First-principles data

## MoYB4 (space group P6/mmm)
optB88-vdW results
remark: doubtful: it includes the strain energy of another functional's geometry
ΔEf: -0.53 eV per atom

## TaFeF6 (space group Fm-3m)
DFT (PBEsol) results
ΔEf: -2.59 eV per atom

## InPd3Mg3 (space group R-3m)
r2SCAN+SOC results
ΔEf: -0.61 eV per atom

## TlRbS5 (space group Cm)
DFT (PBEsol) results
ΔEf: -0.38 eV per atom

## MgPb3S4 (space group Amm2)
DFT (PBEsol) results
ΔEf: -0.69 eV per atom

## CuZn4Si (space group P4/mmm)
AM05 results
ΔEf: 0.10 eV per atom

## LuY2Mg3 (space group P4/mmm)
MACE-MPA-0 (machine-learned potential) results
ΔEf: -0.09 eV per atom

## ordered Hf0.25Ti0.75O2 (space group C222)
r2SCAN+D3(BJ)-ATM results
ΔEf: -3.44 eV per atom

## Ca3PBr3 (space group Pm-3m)
DFT (r2SCAN) results
ΔEf: -2.11 eV per atom

## Ga2Au2Ba (space group I4/mmm)
WC results
remark: doubtful: it includes the strain energy of another functional's geometry
ΔEf: -0.60 eV per atom

## ordered Ga0.25In0.75P0.75Sb0.25 (space group Cm)
optB88-vdW results
remark: doubtful: it includes the strain energy of another functional's geometry
ΔEf: -0.13 eV per atom

## In2AlGaTe2Se2 (space group P1)
DFT (PBEsol) results
ΔEf: -0.40 eV per atom

## Cu2GeSe2Te (space group Imm2)
hybrid DFT (HSE06) results
remark: doubtful: it includes the strain energy of another functional's geometry
ΔEf: -0.30 eV per atom

## Ga2B2AsPSb2 (space group C2)
hybrid DFT (HSE06) results
ΔEf: -0.01 eV per atom

## Ti2N2S (space group I4/mmm)
r2SCAN+SOC results
ΔEf: -1.55 eV per atom

## Y3C (space group Immm)
PET-OMat-S (machine-learned potential) results
ΔEf: -0.21 eV per atom

## Mg2RhAl3 (space group R-3m)
DFT-LDA results
ΔEf: -0.43 eV per atom

## ScIn2Ga2N5 (space group Imm2)
PET-MAD-S 1.6+D3(BJ) (machine-learned potential) results
ΔEf: -0.68 eV per atom

## BaZnBO3F (space group P-6)
MS1 results
ΔEf: -2.65 eV per atom

## CaGaAlS4 (space group Cmcm)
r2SCAN+rVV10 results
ΔEf: -1.49 eV per atom

## W2Ca3N6 (space group I4/mmm)
OFR2 results
remark: doubtful: it includes the strain energy of another functional's geometry
ΔEf: -1.11 eV per atom

## MgYPd2 (space group Fm-3m)
hybrid DFT (HSE06) results
remark: doubtful: it includes the strain energy of another functional's geometry
ΔEf: -0.94 eV per atom

## MoCr3W2 (space group Amm2)
hybrid DFT (HSE06) results
ΔEf: 0.59 eV per atom

## P4Te3 (space group R-3m)
DFT-LDA results
ΔEf: 0.19 eV per atom